Compound, Functional, Remark, Result
"melt-quenched amorphous hafnium silicon lutetium oxynitride (Si/(Hf+Si+Lu) = 0.18, Lu/(Hf+Si+Lu) = 0.1, N/(N+O) = 0.11)", r²SCAN+rVV10, a learned potential made the glass, density 8.355 g/cc; E-modulus 130 GPa; mean number of nearest neighbours around a cation 5.83; mean bond length ⟨d⟩ 2.070 Å; formation energy per atom -3.35 eV/atom
a-Co0.61Fe0.11Si0.13P0.15, r2SCAN meta-GGA, a learned potential made the glass, density 7.565 g/cc; average CN 11.9; mean bond length ⟨d⟩ 2.494 Å; formation energy per atom -0.180 eV/atom
a-Co0.53Hf0.18Ni0.17Fe0.12, r2SCAN meta-GGA, a learned potential made the glass, density 10.45 g/cc; mean bond length ⟨d⟩ 2.621 Å; formation energy per atom -0.0870 eV/atom
amorphous Si40As20P9Te31, r²SCAN+rVV10, a learned potential made the glass, density 4.008 g/cc; E-modulus 32.1 GPa; average CN 3.09; mean bond length ⟨d⟩ 2.439 Å; formation energy per atom 0.0521 eV/atom
melt-quenched amorphous Y0.64Zr0.26Nb0.1O1.73, r²SCAN+rVV10, a learned potential made the glass, density 5.278 g/cc; E-modulus 118 GPa; mean number of nearest neighbours around a cation 6.42; mean bond length ⟨d⟩ 2.232 Å; formation energy per atom -3.70 eV/atom
amorphous As16Te46Se38, r²SCAN+rVV10, a learned potential made the glass, density 5.081 g/cc; E-modulus 16.5 GPa; average CN 2.27; mean bond length ⟨d⟩ 2.601 Å; formation energy per atom 0.0637 eV/atom
melt-quenched amorphous Si0.68Al0.16Zr0.16O1.92, r²SCAN+rVV10, a learned potential made the glass, density 2.714 g/cc; E-modulus 72.2 GPa; mean number of nearest neighbours around a cation 4.26; mean bond length ⟨d⟩ 1.733 Å; formation energy per atom -3.08 eV/atom
amorphous Si61Al28B11 oxynitride with 45% N, r²SCAN+rVV10, a learned potential made the glass, density 2.745 g/cc; E-modulus 150 GPa; mean number of nearest neighbours around a cation 3.94; mean bond length ⟨d⟩ 1.707 Å; formation energy per atom -2.05 eV/atom
melt-quenched amorphous Ge0.14Sb0.36Te0.5, r²SCAN+rVV10, a learned potential made the glass, density 5.787 g/cc; E-modulus 23.4 GPa; average CN 2.79; mean bond length ⟨d⟩ 2.834 Å; formation energy per atom 0.0356 eV/atom
melt-quenched amorphous In0.45Sn0.38Si0.17O1.78, r²SCAN+rVV10, a learned potential made the glass, density 6.069 g/cc; E-modulus 105 GPa; mean number of nearest neighbours around a cation 5.39; mean bond length ⟨d⟩ 2.056 Å; formation energy per atom -1.98 eV/atom
"melt-quenched amorphous aluminum boron oxynitride (B/(Al+B) = 0.2, N/(N+O) = 0.2)", r²SCAN+rVV10, a learned potential made the glass, density 2.929 g/cc; E-modulus 150 GPa; mean number of nearest neighbours around a cation 4.18; mean bond length ⟨d⟩ 1.767 Å; formation energy per atom -2.66 eV/atom
melt-quenched amorphous Ge0.27Sb0.4S0.33, r²SCAN+rVV10, a learned potential made the glass, density 4.782 g/cc; E-modulus 34.2 GPa; average CN 2.98; mean bond length ⟨d⟩ 2.572 Å; formation energy per atom -0.0493 eV/atom
"melt-quenched amorphous silicon aluminum zirconium oxynitride (Al/(Si+Al+Zr) = 0.35, Zr/(Si+Al+Zr) = 0.08, N/(N+O) = 0.55)", r²SCAN+rVV10, a learned potential made the glass, density 3.221 g/cc; E-modulus 176 GPa; mean number of nearest neighbours around a cation 4.25; mean bond length ⟨d⟩ 1.804 Å; formation energy per atom -1.97 eV/atom
melt-quenched amorphous Y0.59Hf0.25Zr0.16O1.7, r²SCAN+rVV10, a learned potential made the glass, density 6.284 g/cc; E-modulus 135 GPa; mean number of nearest neighbours around a cation 6.29; mean bond length ⟨d⟩ 2.221 Å; formation energy per atom -3.80 eV/atom
melt-quenched amorphous Hf0.5Si0.39Al0.11O1.94, r²SCAN+rVV10, a learned potential made the glass, density 5.882 g/cc; E-modulus 108 GPa; mean number of nearest neighbours around a cation 5.05; mean bond length ⟨d⟩ 1.920 Å; formation energy per atom -3.34 eV/atom
amorphous Ge22In16Te62, r²SCAN+rVV10, a learned potential made the glass, density 5.575 g/cc; E-modulus 24.6 GPa; average CN 2.99; mean bond length ⟨d⟩ 2.775 Å; formation energy per atom -0.0918 eV/atom
melt-quenched amorphous Ge0.21Te0.35S0.44, r²SCAN+rVV10, a learned potential made the glass, density 3.961 g/cc; E-modulus 17.1 GPa; average CN 2.46; mean bond length ⟨d⟩ 2.402 Å; formation energy per atom -0.127 eV/atom
amorphous Ge26As20Sb16Te38, r²SCAN+rVV10, a learned potential made the glass, density 5.567 g/cc; E-modulus 27.9 GPa; average CN 2.94; mean bond length ⟨d⟩ 2.675 Å; formation energy per atom 0.0717 eV/atom
melt-quenched amorphous Sn0.62In0.27Al0.11O1.81, r²SCAN+rVV10, a learned potential made the glass, density 6.363 g/cc; E-modulus 123 GPa; mean number of nearest neighbours around a cation 5.67; mean bond length ⟨d⟩ 2.069 Å; formation energy per atom -1.90 eV/atom
melt-quenched amorphous Hf0.7Ti0.24Sr0.06O1.94, r²SCAN+rVV10, a learned potential made the glass, density 7.994 g/cc; E-modulus 141 GPa; mean number of nearest neighbours around a cation 6.37; mean bond length ⟨d⟩ 2.114 Å; formation energy per atom -3.62 eV/atom
melt-quenched amorphous Ti0.62Ge0.27Zr0.11O2, r²SCAN+rVV10, a learned potential made the glass, density 4.265 g/cc; E-modulus 118 GPa; mean number of nearest neighbours around a cation 5.46; mean bond length ⟨d⟩ 1.936 Å; formation energy per atom -2.91 eV/atom
"melt-quenched amorphous Ge–Sb–Se (25 at.% Ge, 25 at.% Sb and 50 at.% Se)", r²SCAN+rVV10, a learned potential made the glass, density 5.083 g/cc; E-modulus 25.9 GPa; average CN 2.82; mean bond length ⟨d⟩ 2.566 Å; formation energy per atom -0.126 eV/atom
amorphous Si61B26Mg13 oxide, r²SCAN+rVV10, a learned potential made the glass, density 2.197 g/cc; E-modulus 54.1 GPa; mean number of nearest neighbours around a cation 3.80; mean bond length ⟨d⟩ 1.630 Å; formation energy per atom -2.85 eV/atom
melt-quenched amorphous Ta0.5Zr0.5O2.25, r²SCAN+rVV10, a learned potential made the glass, density 6.939 g/cc; E-modulus 116 GPa; mean number of nearest neighbours around a cation 6.24; mean bond length ⟨d⟩ 2.063 Å; formation energy per atom -3.33 eV/atom
amorphous In52Sn30Zn11Si7 oxide, r²SCAN+rVV10, a learned potential made the glass, density 6.399 g/cc; E-modulus 106 GPa; mean number of nearest neighbours around a cation 5.48; mean bond length ⟨d⟩ 2.090 Å; formation energy per atom -1.85 eV/atom
amorphous Ti75Ta15Al10 oxide, r²SCAN+rVV10, a learned potential made the glass, density 4.665 g/cc; E-modulus 120 GPa; mean number of nearest neighbours around a cation 5.63; mean bond length ⟨d⟩ 1.945 Å; formation energy per atom -3.24 eV/atom
amorphous Sb15Se73Te12, r²SCAN+rVV10, a learned potential made the glass, density 4.849 g/cc; E-modulus 15.9 GPa; mean bond length ⟨d⟩ 2.546 Å; formation energy per atom 0.00681 eV/atom
amorphous Si78Mg22 oxynitride with 78% N, r²SCAN+rVV10, a learned potential made the glass, density 2.960 g/cc; E-modulus 207 GPa; mean number of nearest neighbours around a cation 4.20; mean bond length ⟨d⟩ 1.832 Å; formation energy per atom -1.50 eV/atom
melt-quenched amorphous Ti0.8Sr0.13Ta0.07O1.9, r²SCAN+rVV10, a learned potential made the glass, density 4.367 g/cc; E-modulus 109 GPa; mean number of nearest neighbours around a cation 5.96; mean bond length ⟨d⟩ 2.063 Å; formation energy per atom -3.32 eV/atom
amorphous Sb38Ge13Se49, r²SCAN+rVV10, a learned potential made the glass, density 5.219 g/cc; E-modulus 22.3 GPa; average CN 2.77; mean bond length ⟨d⟩ 2.629 Å; formation energy per atom -0.120 eV/atom
"melt-quenched amorphous silicon aluminum calcium oxynitride (Al/(Si+Al+Ca) = 0.34, Ca/(Si+Al+Ca) = 0.18, N/(N+O) = 0.31)", r²SCAN+rVV10, a learned potential made the glass, density 2.909 g/cc; E-modulus 131 GPa; mean number of nearest neighbours around a cation 4.54; mean bond length ⟨d⟩ 1.923 Å; formation energy per atom -2.51 eV/atom
a-Co0.71B0.29, r2SCAN meta-GGA, a learned potential made the glass, density 8.129 g/cc; average CN 11.9; mean bond length ⟨d⟩ 2.353 Å; formation energy per atom -0.00385 eV/atom